With TM, we obtain for lithium tetraiodoaluminate (LiAlI₄) [#82] (-0.5% biaxial strain in the (100) plane) (remark: doubtful: the cell may not be fully relaxed) an elastic strain energy of -0.932 meV/atom and an average in-plane stress (σxx + σyy)/2 (tensile > 0) of -0.088 GPa.
With PET-MAD-S 1.6 (machine-learned potential), we obtain for PbCu₂SiSe₂Te₂ [#5] (remark: without LO-TO splitting) an ω_max(Γ) of 386 cm⁻¹.
Calculations on Sc₂HfCu [#123] (-1% uniaxial strain along [001]) with BEEF-vdW (remark: without LO-TO splitting) yield an ω_max(Γ) of 184 cm⁻¹.
Calculations on BeCdSi2As4 [I-4] (-2.25% uniaxial strain along [001]) with WC yield a volume of 21.1 Å³ per atom.
Calculations on TiZrTaSe₆ [#156] with r²SCAN+rVV10 yield a volume of 23.2 Å³ per atom.
Calculations on Ni2HfGe2 [I4/mmm] with PBEsol yield an elastic constant C33 of 255.6 GPa, an elastic constant C44 of 66.50 GPa, a direction-averaged ωp of 5.076 eV, an in-plane Drude plasma frequency of 4.402 eV, an ωp ∥ c of 6.208 eV and a (ρλ)_avg over directions of 10.46 10⁻¹⁶ Ω m².
Calculations on NbMo₃ [#71] with HSE03 yield a volume of 16.0 Å³ per atom.
Calculations on Cs₂LiSb [#216] with MACE-MPA-0 (machine-learned potential) yield a wavenumber of the lowest-lying optical phonon at the Brillouin zone centre (negative if imaginary) of 53.14 cm⁻¹.
With PBEsol, we obtain for ScBi₂O₄Br [#123] a ΔHf of -1.98 eV per atom.
Calculations on KPd₂H [#227] with mBEEF yield a ΔHf of -0.24 eV per atom.
With r2SCAN, we obtain for Ta₂NbSn₂ [#127] a ΔHf of 0.21 eV per atom.
Calculations on Mg₃Y₂Hf [#123] with r2SCAN (remark: without LO-TO splitting) yield an ω_max(Γ) of 247 cm⁻¹.
With evGW0@r²SCAN, we obtain for Cu₃TaS₃Se [#160] (on the lattice of Cu3VS3Se) a computed min. direct gap of 3.058 eV.
Calculations on GaSn₃C₃N [#6] with r2SCAN (remark: doubtful) yield a static relative permittivity of 13.2.
Calculations on YScCu₂Si₂ [#44] with LDA (remark: doubtful: it includes the strain energy of another functional's geometry) yield a mixing energy relative to YCuSi and ScCuSi in the P63/mmc structure of 26.78 meV/atom.
With MACE-MPA-0 (machine-learned potential), we obtain for zinc-blende GaSb [F-43m] (+6.75% shear strain between [110] and [001]) a wavenumber of the lowest-lying optical phonon at the Brillouin zone centre (negative if imaginary) of 194.4 cm⁻¹.
With r2SCAN, we obtain for Mg3Sc3Au2 [P-62m] a ΔHf of -0.49 eV per atom.
With evGW0@PBEsol, we obtain for K₂CuIrH₆ [#164] (+0.5% biaxial strain in the (0001) plane) a computed min. direct gap of 3.733 eV.
With HSE06, we obtain for NaLiCu2Br4 [I222] a computed min. direct gap of 4.142 eV.
Calculations on magnesium sulphide (MgS) [#136] (+1% biaxial strain in the (110) plane) with PET-MAD-S 1.6+D3(BJ) (machine-learned potential) yield a directionally averaged lattice thermal conductivity κL at 300 K of 19.32 W/mK, a lattice thermal conductivity perpendicular to the c axis at 300 K of 17.09 W/mK, a κph ∥ c at 300 K of 23.78 W/mK and an average κL at 300 K (isotopically pure) of 19.96 W/mK.
With PET-OMAD-S+D3(BJ) (machine-learned potential), we obtain for GaPS2Se2 [C2] (remark: doubtful: it relaxed to a cell whose proportions differ from the given one's by over 8%) a wavenumber of the lowest-lying optical phonon at the Brillouin zone centre (negative if imaginary) of 60.70 cm⁻¹, a directionally averaged lattice thermal conductivity κL at 300 K of 2.335 W/mK and an average κL at 300 K (isotopically pure) of 2.376 W/mK.
Calculations on PdIn [#194] with HSEsol+SOC yield a wavenumber of the lowest-lying optical phonon at the Brillouin zone centre (negative if imaginary) of 127.3 cm⁻¹.
Calculations on scandium tantalate (ScTaO₄) [#14] with r2SCAN yield a transverse elastic wave velocity in the polycrystal of 3.981 km s⁻¹ and a θD from elastic constants of 578.1 K.
Calculations on Cd₂Au₃Si [#166] with HSE06 yield a B0 of 109 GPa.
With PBEsol, we obtain for Ga₂S₂Se [#9] (-2% biaxial strain in the (001) plane) a volume of 21.9 Å³ per atom.
With optB88-vdW, we obtain for ZnSiSb2 [Pna21] (remark: doubtful: it includes the strain energy of another functional's geometry) a ΔHf of 0.13 eV per atom.
With MACE-MPA-0 (machine-learned potential), we obtain for Hf3InN [Pm-3m] a ΔHf of -0.82 eV per atom.
Calculations on TiSTe [#187] with rVV10 yield a volume of 23.4 Å³ per atom.
With LDA, we obtain for Zr2Al [I4/mcm] (on the lattice of Zr2Si) a near-Fermi-level density of states (DOS, window half-width ≈ 0.2 eV) of 0.963 states/eV per atom.
With LDA, we obtain for YScAs₂O₈ [#119] (remark: doubtful: it includes the strain energy of another functional's geometry) a ΔHf of -2.59 eV per atom.
Calculations on Sr3La2O6 [I4/mmm] with r²SCAN+D3(BJ)-ATM (remark: doubtful) yield a hole conductivity effective mass (directional harmonic mean) of 1.476 m_e.
Calculations on Hf₂GeS₄Se₂ [#8] (-0.5% uniaxial strain along [010]) with rVV10 yield a volume of 23.8 Å³ per atom.